At the r2SCAN level, PbPtS3 in Pnma, #62 shows a net magnetic moment μ of 0.00 Bohr magnetons per atom.
According to r2SCAN, Pb2LaF7 in Cm, #8 has a net magnetic moment μ of 0.00 Bohr magnetons per atom.
According to r2SCAN, Ir3Ga2Sn2 in I4/mmm, #139 has a net magnetic moment μ of 0.00 Bohr magnetons per atom.
According to r2SCAN, Mg2ZnAs2 in P3m1, #156 has a net magnetic moment μ of 0.00 Bohr magnetons per atom.
According to r2SCAN+rVV10, BaRhIrSb2 in I-4m2, #119 has a net magnetic moment μ of 0.00 Bohr magnetons per atom.
At the r2SCAN level, ZnAlF5 in C2/c shows a net magnetic moment μ of 0.00 Bohr magnetons per atom.
At the r2SCAN level, KVTeO5 in P-1, #2 shows a net magnetic moment μ of 0.00 Bohr magnetons per atom.
According to HSE06+D3, Zn2ScO2N in R-3m, #166 has a net magnetic moment μ of 0.00 Bohr magnetons per atom.
At the PBE level, Heusler LaAu2In in Fm-3m shows a net magnetic moment μ of 0.00 Bohr magnetons per atom.
According to r2SCAN+rVV10, K2Pd4In3 in P-3m1, #164 has a net magnetic moment μ of 0.00 Bohr magnetons per atom.
According to r2SCAN, ScNiGe in Pnma, #62 has a net magnetic moment μ of 0.00 Bohr magnetons per atom.
At the r2SCAN+rVV10 level, TlOBr in Pmmn, #59 shows a net magnetic moment μ of 0.00 Bohr magnetons per atom.
At the r2SCAN level, La2Pd2Pb in P4/mbm, #127 shows a net magnetic moment μ of 0.00 Bohr magnetons per atom.
According to r2SCAN+rVV10, Sc2RuTl in P4/mmm, #123 has a net magnetic moment μ of 0.00 Bohr magnetons per atom.
According to r2SCAN+U, LiLa2FeO6 in R-3, #148 has a net magnetic moment μ of 0.00 Bohr magnetons per atom.
At the r2SCAN level, Ba2ZnCl6 in P21, #4 shows a net magnetic moment μ of 0.00 Bohr magnetons per atom.
According to r2SCAN, Pb5Sn4Te10 in C2/m, #12 has a net magnetic moment μ of 0.00 Bohr magnetons per atom.
According to r2SCAN, Co5Ir3P4 in P-42m has a net magnetic moment μ of 0.00 Bohr magnetons per atom.
According to r2SCAN, Al2Ti5N3 in R-3m, #166 has a net magnetic moment μ of 0.00 Bohr magnetons per atom.
According to r2SCAN+rVV10, CsNO2 in P21/c has a net magnetic moment μ of 0.00 Bohr magnetons per atom.
At the PBE level, Ba2AuGe in Pmma, #51 shows a net magnetic moment μ of 0.00 Bohr magnetons per atom.
According to r2SCAN, TlScO2 in R-3m, #166 has a net magnetic moment μ of 0.00 Bohr magnetons per atom.
According to r2SCAN+rVV10, Cd2(PO4)(OH) in P-1, #2 has a net magnetic moment μ of 0.00 Bohr magnetons per atom.
At the r2SCAN+rVV10 level, CuInSnS4 in Imma, #74 shows a net magnetic moment μ of 0.00 Bohr magnetons per atom.
According to LDA, NdPt2Sn in P63/mmc, #194 (remark: 4f moments left out) has a net magnetic moment μ of 0.00 Bohr magnetons per atom.
According to r2SCANh, ScAlCO in P63mc, #186 has a net magnetic moment μ of 0.00 Bohr magnetons per atom.
According to r2SCAN+rVV10, CsCu3S2 in P-3m1, #164 has a net magnetic moment μ of 0.00 Bohr magnetons per atom.
According to r2SCAN+rVV10, Rb2PbTe2 in Pnma, #62 has a net magnetic moment μ of 0.00 Bohr magnetons per atom.
According to PBE, HoSbTe in Cmcm, #63 (remark: 4f moments left out) has a net magnetic moment μ of 0.00 Bohr magnetons per atom.
According to r2SCAN, Ba2Ni2Ga3Al in Cm, #8 has a net magnetic moment μ of 0.00 Bohr magnetons per atom.
At the rev-vdW-DF2 level, Cs6BiTe in Amm2, #38 shows a net magnetic moment μ of 0.00 Bohr magnetons per atom.
According to r2SCAN+rVV10, AgScSe2 in P-3m1 has a net magnetic moment μ of 0.00 Bohr magnetons per atom.